Calculated properties

## fragmentation of surface-bound Ru(CO)5 into surface-bound Ru(CO)4 and CO on the (0001) face of ruthenium initially covered by 3.8 CO/nm², 1.59 nm² cell
harmonic transition-state theory on rev-vdW-DF2 results
remark: this method missed its lab check on clean surfaces' barriers; a ligand is bound by another atom than usual; it may split as it lands; the saddle is mainly another motion than the bond's breaking; may be too fast, as any rise to the separated fragments isn't counted
log10 of the forward rate constant in s⁻¹ (200 °C): 12.5
log10 of the forward rate constant in s⁻¹ (300 °C): 12.6
log10 of the forward rate constant in s⁻¹ (400 °C): 12.6

## the reaction Mo((CH3)3CN)2(N(CH3)2)2* → Mo((CH3)3CN)(N(CH3)2)2* + (CH3)3CN* on Mo(110) precovered with 5.7 CH3 per nm², 1.75 nm² cell
harmonic transition-state theory on RPBE//rev-vdW-DF2 results
remark: getting through the layer probably has a higher barrier; may be too fast, as any rise to the separated fragments isn't counted; the reactant is unbound in this method, so this means little
log10 of the forward rate constant in s⁻¹ (200 °C): -41.4
log10 of the forward rate constant in s⁻¹ (300 °C): -33.2
log10 of the forward rate constant in s⁻¹ (400 °C): -27.3

## surface reaction Rh(CH3)(PF3)2(ads) + H(ads) → Rh(PF3)2(ads) + CH4(ads) on Rh(100)
harmonic transition-state theory on rev-vdW-DF2 results
remark: this method missed its lab check on barriers; a bond is so stretched that an adsorbate may be little more than its pieces; the barrier may be far too high, as the path may not begin at the reactant's lowest pose
log10 of the forward rate constant in s⁻¹ (200 °C, per site at unit coverages): 5.4
log10 of the forward rate constant in s⁻¹ (300 °C, per site at unit coverages): 6.8
log10 of the forward rate constant in s⁻¹ (400 °C, per site at unit coverages): 7.8

## the reaction (CH3)2NNH2* → N(CH3)2* + NH2* on Ir(111) precovered with 2.9 CH2CHCH2 per nm², 1.03 nm² cell
harmonic transition-state theory on r2SCAN+rVV10//rev-vdW-DF2 results
remark: the same calculation in rev-vdW-DF2 missed its lab check on clean surfaces' barriers; the layer rearranges into a higher form than its reference, and a lower one may exist; may be too fast, as any rise to the separated fragments isn't counted
log10 of the forward rate constant in s⁻¹ (200 °C): 10.5
log10 of the forward rate constant in s⁻¹ (300 °C): 10.9
log10 of the forward rate constant in s⁻¹ (400 °C): 11.2